Q: What does HSE06 give for RhPO4 (space group Imma)?
A: The calculated minimum direct band gap is 3.17 eV and the calculated SOC-corrected band gap is 3.14 eV.

Q: What does HSE06 give for Al5 Ga6 Mg1 Nb3 O24 (space group Cm, No. 8)?
A: The calculated minimum direct band gap is 2.03 eV.

Q: What does HSE06 give for InAl2Sb3 (space group P3m1)?
A: The calculated minimum direct band gap is 1.43 eV.

Q: What does HSE06 give for Na2Al4O7 (space group P-1)?
A: The calculated minimum direct band gap is 5.75 eV.

Task: estimate the PBEsol result for ZnZr2WO8 (space group I-42m).
Answer: calculated minimum direct band gap 2.48 eV

Q: What does HSE06 give for Cu3 O4 Sr1 (space group Pm-3n, No. 223)?
A: The calculated minimum direct band gap is 2.65 eV, the ρ_calc is 6.21 g/cm³ and the E_hull (compound itself excluded from the hull) is 88 meV atom⁻¹.

Q: What does PBEsol give for Mn1 P5 Si1 (space group Cm, No. 8)?
A: The calculated minimum direct band gap is 0.90 eV.

Q: What does HSEsol give for α-strontium carbodiimide (space group Pnma, No. 62)?
A: The calculated minimum direct band gap is 5.45 eV, the calculated SOC-corrected band gap is 4.77 eV, the ρ_calc is 3.26 g/cm³ and the E_hull (compound itself excluded from the hull) is -367 meV atom⁻¹.